Crystal, Space group, Case, Theory, Remark, Result
"pyridine adsorbed on bare α-quartz SiO2(0001), closed by siloxane bridges", -, "coverage 0.70 per nm², intact", rev-vdW-DF2//r2SCAN+rVV10, not checked against measurements, adsorption energy (negative if bound) -0.34 eV
SiGe (F-43m) with Sb on 3.7% of the Si sites (8.7×10²⁰ cm⁻³), -, "ordered alloy, periodic array of neutral dopants, at the undoped r2SCAN lattice, no spin-orbit coupling", LAK on r2SCAN geometries, the same calculation in HSE06 missed its lab check, computed Δ(E_C − E_V) on doping for the host-like band edges -0.020 eV
the gas-phase reaction MoCl5(PH3) → MoCl5 + PH3, -, -, a collision-limit estimate on CCSD(T)//PBE0-D3(BJ), not checked against measurements, "maximum possible log10 k∞ at 200 °C, k∞ in s⁻¹ 9.6; maximum possible log10 k∞ at 300 °C, k∞ in s⁻¹ 10.8; maximum possible log10 k∞ at 400 °C, k∞ in s⁻¹ 11.7"
amorphous InGaZnO4 of low density (4.75 g/cm³), -, "O atom (bonded to 3 In and 1 Ga; 3.05 Å from the defect) at interstitial H (charge -1; as a hydroxyl; nearest metals Ga at 2.4 Å, Zn at 2.5 Å, In at 2.5 Å, Zn at 3.0 Å and In at 3.0 Å)", HSE06 on r2SCAN geometries, "such values missed their lab check; a learned potential made the glass; it may ionize in a larger cell; metals trap two of the electrons, and in HSE06 such forms are almost never as stable as charge +1", C_Q (e²qQ/h) of ¹⁷O -3.19 MHz
pristine (010) facet of Pnma NiSi (smallest lattice constant b), -, "C atom (bonded to H and 2 C) of intact adsorbed benzene, coverage 0.89 per nm²", PBEsol ΔSCF on r2SCAN+rVV10 geometries, "its lab check passed, but had no case like this; the thin slab distorts; the surface is metastable, as it has a lower form", "C 1s binding energy (referenced to the Fermi level, calibrated to one measured line) 284.16 eV"
amorphous In-Ga-Zn-O (In:Ga:Zn = 5:1:6), -, "O atom (bonded to 2 In and 2 Zn; 2.53 Å from the defect) at an O vacancy holding one H (charge +1; as H on metal; the missing O was bonded to 2 In and 2 Zn; nearest metals Zn at 2.0 Å, In at 2.2 Å, Zn at 2.2 Å, In at 2.3 Å and Ga at 3.7 Å)", DFT-r2SCAN, "such values missed their lab check; a learned potential made the glass; the sign means little, as η is near 1", C_Q (e²qQ/h) of ¹⁷O -2.57 MHz; quadrupole asymmetry parameter η 0.92
"hydroxylated (-111) surface of monoclinic HfO2, bearing 2.3 terminal and 2.3 bridging OH groups per square nanometre", -, "reaction O-H* + Hf(NMe2)4 → O-Hf(NMe2)3* + HNMe2 (first ligand exchange), 1.31 nm² cell", r2SCAN+rVV10, this method missed its lab check on barriers, transition-state energy relative to the adsorbed state 0.04 eV; apparent activation energy (TS relative to the separated reactants) -3.08 eV; reverse activation barrier measured from the adsorbed final state 0.33 eV
otherwise clean Si(001)-2×1, -, "reaction SiH2Cl* → SiH2* + Cl* (decomposition of an adsorbed fragment; the group's Cl moves to a surface Si atom that is three or more bonds from its site, and its Si atom bonds to a surface Si atom that is two bonds from its site) at the two atoms of one dimer (Ge-SiH2Cl and Ge-Cl), 2.36 nm² cell", HSE06-D3(BJ)//r2SCAN+rVV10, "r2SCAN+rVV10 missed its lab check on barriers; a state with two lone dangling bonds may have a lower, spin-polarized form", "forward reaction barrier, E_a,fwd 0.63 eV; reverse activation energy 1.22 eV"
"O vacancy near the SiO2/Si0.5Ge0.5(001) interface, with Si0.5Ge0.5 strained to Si", -, "0.9 Å into the Si0.5Ge0.5 from interface 1, total charge 0, reaction: Si-Si + H2 → Si-H + H-Si", HISS + transition-state theory with a kT/h prefactor, one path at one site in one model; the reactants have a lower arrangement; not checked against measurements, "log10(k_forward [s⁻¹]), ZPE included, at 125 °C -6.5; log10(k_forward [s⁻¹]), ZPE included, at 400 °C 1.7"
atomic Mo bound to the silicon-modified Mo(110) surface (14.3 Si adatoms per nm²), -, 1.12 nm² cell, RPBE//rev-vdW-DF2, the same calculation in rev-vdW-DF2 missed its lab check on clean surfaces; the surface itself rearranges, formation energy relative to Mo(s) 0.01 eV; change in E_ads with respect to the pristine surface (positive = less strongly bound) -0.99 eV
clean ruthenium (0001) surface, -, "(1-ethyl-1,4-cyclohexadiene)(ethylbenzene)ruthenium adsorbed on a full inhibitor layer of aniline (bound by aniline → C6H6N* + ½ H2; 1.9 per nm²), 1.57 nm² cell, gas at 10 Pa", transition-state theory on rev-vdW-DF2//r2SCAN+rVV10, not checked against measurements; with estimated vibrations, "log10(equilibrium coverage) of the molecularly adsorbed species at 250 °C, as a fraction of sites and with reactions neglected -7.0"
Si(100) (2×1) reconstructed surface with every dimer atom capped by one Cl, -, "reaction HfCl4 → HfCl3* + Cl* (opening one of the surface's Si-Si bonds), 1.18 nm² cell, gas at 10 Pa", transition-state theory on r2SCAN+rVV10, this method missed its lab check on sticking probabilities; a higher saddle may lie on the way; a lower path may exist; the saddle covers only part of the step; with estimated vibrations, "log10(A / s⁻¹) for the reaction from the adsorbed state at 250 °C 11.3; log10 of the surface reaction rate constant relative to the adsorbed state, k in s⁻¹, T = 250 °C -11.2"
C impurity at the Σ5 (210)[001] symmetric tilt grain boundary in face-centered cubic Cu, -, one solute atom per 0.86 nm², DFT-r2SCAN, this method missed its lab check, "minimum segregation energy over all sites, relative to an interstitial site in bulk Cu (negative if bound) -0.82 eV"
AlEt3 adsorbed on bare C54-TiSi2(001), -, "coverage 0.64 per nm², intact", r2SCAN+rVV10, "the thin slab distorts; the surface is metastable, as it has a lower form", deformation energy of the substrate 0.23 eV; adsorbate deformation energy 1.09 eV; interaction energy between the deformed adsorbate and the deformed surface -3.57 eV; non-local van der Waals contribution to the adsorption energy -0.66 eV
tetragonal (P42/nmc) Hf0.5Zr0.5O2 with Ti on 9.38% of the cation sites, -, "stress-free, one quasi-random Zr15Hf14Ti3O64 cell", DFT-HSE06, "not checked against measurements; the tetragonal cell is distorted, and is tetragonal only on average", computed energy band gap (counting any defect levels) 5.1 eV
gas-phase reaction YBr → Y + Br, -, -, a collision-limit estimate on PBE0-D3(BJ), not checked against measurements, "maximum possible log10 k∞ at 200 °C, k∞ in s⁻¹ -33.1; maximum possible log10 k∞ at 300 °C, k∞ in s⁻¹ -24.7; maximum possible log10 k∞ at 400 °C, k∞ in s⁻¹ -18.8"
LiTaO3 (lithium tantalate), #161, "LiNbO3-type structure, in shear on (11-20) along [1-100], other stresses relaxed", DFT-r2SCAN, not checked against measurements; in r2SCAN an instability sets in before the peak, engineering shear strain γ_m corresponding to the stress maximum 17.5 %
aqueous reaction of [Cu(H2O)4]⁺ with NH3 to form [Cu(NH3)(H2O)2]⁺ and 2 H2O, -, -, ωB97M-V/SMD//B3LYP-D4 with 12 explicit outer waters, this method missed its lab check; the method's mean absolute error on like measurements is 1.8 log units, base-10 logarithm of the binding constant K at 25 °C 5.5; standard Gibbs energy of reaction (Δ_rG°) at 25 °C -31.6 kJ mol⁻¹
"cobalt-doped ZrO2 in the polar Pca2_1 phase, Co on 9.38% of cation sites with compensating V_O on 4.69% of O sites", -, "stress-free, one quasi-random Zr29Co3O61 cell", DFT-PBEsol, not checked against measurements, unit-cell parameter a 5.226 angstrom; b lattice parameter 5.036 angstrom; c 5.092 angstrom
SiC adsorbed on Al-terminated RuAl(100), -, -, rev-vdW-DF2, this method missed its lab check, "ΔE_f (vs. CH4(g), SiH4(g), H2(g)) 2.24 eV"
Σ3 (112)[1-10] symmetric tilt grain boundary in CsCl-type RhAl, -, -, DFT-r2SCAN, -, minimum Al-Al distance 2.68 angstrom; d_min(Al-Rh) 2.50 angstrom; minimum Rh-Rh distance 2.75 angstrom
organosilicate glass (SiCOH) with CH2 as a quarter of its bridges (modelled as Si32C16O48H32), -, "reaction Si-O + HCl → Si-Cl + H-O of one molecule with one Si-O bond, at one 1.63 Å bond picked for a low product, with the attacked Si bonded to 3 O and 1 C, and the leaving O to 2 Si at an angle of 148° to the bond", transition-state theory on r2SCAN+rVV10, "not checked against measurements; the glass is a bond-switching model; rough, as the saddle's unstable mode wasn't resolved; no tunnelling or back reaction", decadic logarithm of the kinetic prefactor in s⁻¹ with the zero-point vibrational term at 900 °C 11.6
"thermal ALD of TiAl on Al-terminated γ-TiAl(110) from TiF4, then AlH3(N(CH3)3)", -, "doses: 10 Pa for 2 s then 100 Pa for 10 s, with 5 s purges", a mean-field microkinetic model on r2SCAN+rVV10//rev-vdW-DF2 (worse than guessing on published processes), "this model missed its lab check; some by-products' volatility is assumed; the slab's lower magnetic state isn't used; the cycles deposit an excess of the co-reactant's metal, off the film's composition; the amount may depend on the film's assumed reach; the co-reactant alone keeps depositing its own metal; the outcome rests on a by-product's vapour pressure, which is very unsure", net Al growth per cycle at 400 °C 4300 atoms/nm²; net Ti growth per cycle at 400 °C 6.3 atoms/nm²
Si44N62H26 model of a-SiN:H with 20% hydrogen content, -, "reaction Si-H + HF → Si-F + H2 of one molecule with one Si-H bond, at one 1.48 Å bond picked for a low transition state, with the attacked Si bonded to H at 1.48, N at 1.69, N at 1.72 and N at 1.78 Å, and the leaving H to 1 Si", r2SCAN+rVV10, this method missed its lab check on reaction energies; the glass is a bond-switching model, "net reaction energy (zero at infinitely separated molecule and glass, byproduct evolved as free gas, exothermic negative) -1.57 eV"
amorphous In-Ga-Zn-O (In:Ga:Zn = 1:2:1), -, "O atom (neighbours Ga at 1.89 Å (which has 4 O), Zn at 1.95 Å (4 O), Zn at 1.99 Å (4 O); 2.45 Å from the defect) with the most spin in its sphere at interstitial H (charge 0; as H on metal; nearest metals Zn at 1.6 Å, Ga at 2.6 Å, Zn at 3.2 Å, Ga at 3.4 Å and In at 3.4 Å)", DFT-r2SCAN, a learned potential made the glass; the structure isn't a minimum in HSE06; this form is never the stable one in HSE06, spin-up minus spin-down s-electron count in the atomic PAW sphere 0.009 electrons; p-electron spin moment of the atom within its PAW sphere 0.238 electrons
AlN(0001) surface with 75% of the surface Al sites terminated by NH2 and 25% by NH3, -, "band of the wag of NH2 bonded to Al (mixed with the torsion of NH2 bonded to Al; motion of the slab's own bonds; the 3rd highest in wavenumber of 3 such; 6 modes per cell), 1.0 nm² cell", rev-vdW-DF2, the slab has an unscreened polarization field, intensity-weighted average harmonic wavenumber 571 cm-1
the gas-phase reaction WMe6 + H2O → WMe5(OH) + CH4, -, -, CCSD(T)//PBE0-D3(BJ), not checked against measurements, "reaction enthalpy change, ΔH_rxn (298 K) -137.8 kJ mol⁻¹"
perovskite SrTiO3:Ba (1 Ba_Sr per 4 f.u.), -, "(001) film clamped to the lattice of SrVO3, space group Cmm2, pseudocubic axes a ≤ b", DFT-PBEsol, not checked against measurements; for one orientation of the dopants; omits the quantum motion that keeps real SrTiO3 non-polar; includes local shifts around the defects, average polar displacement of Ti along a 0.000 angstrom; average Ti polar off-centering along b 0.000 angstrom; mean Ti polar displacement along the c axis 0.175 angstrom
gaseous SnCl3(NHMe)⁻, -, "doublet, anion of: trichloro(methylamido)tin", ωB97X-D3(BJ), -, zero point energy (ZPE) 1.547 eV
the reaction CH2CH(O)CHCH* → CH2CH(O)CHC* + H* on Ir(111), -, -, RPBE//rev-vdW-DF2, not checked against measurements, "reaction energy relative to isolated adsorbed species, without coadsorbate interactions -0.37 eV"
fragmentation of adsorbed Nb(CO)2 into Nb(CO) and CO adspecies on Si-terminated NbSi2(10-12), -, -, harmonic transition-state theory on RPBE//rev-vdW-DF2, "the barrier may be too low, as DFT didn't follow the whole path", log₁₀ of the forward rate constant k_f (s⁻¹) at 200 °C 4.9; log₁₀ of the forward rate constant k_f (s⁻¹) at 300 °C 6.2; log₁₀ of the forward rate constant k_f (s⁻¹) at 400 °C 7.1
wurtzite GaN, P63mc, "interstitial Rh, net spin 0 μB at charge +3 and 1 μB at charge +2", DFT-r2SCAN, such values missed their lab check, 0 K emission peak width (FWHM) for capture of a CBM electron by the +3 charge state 0.38 eV